Calculated properties

formula; space group; method; result
rhombohedral Ca3ZnSc3S8; R-3m; r²SCAN; "absorptive part of the interband relative permittivity at 3 eV 1.7; absorptive part of the interband relative permittivity at 5 eV 5.7"
SrPt6B4; P-3m1; r²SCAN; "absorptive part of the interband relative permittivity at 3 eV 8.0; absorptive part of the interband relative permittivity at 5 eV 7.7"
orthorhombic Y2AuTe; Cmcm; r²SCAN+rVV10; "absorptive part of the interband relative permittivity at 0.5 eV 56; absorptive part of the interband relative permittivity at 0.75 eV 28; absorptive part of the interband relative permittivity at 1 eV 21; absorptive part of the interband relative permittivity at 1.25 eV 15; absorptive part of the interband relative permittivity at 1.5 eV 13; absorptive part of the interband relative permittivity at 2 eV 9.1"
hexagonal SrPd3Bi3; P6_3/m; r²SCAN+rVV10; "absorptive part of the interband relative permittivity at 3 eV 9.6; absorptive part of the interband relative permittivity at 5 eV 6.6"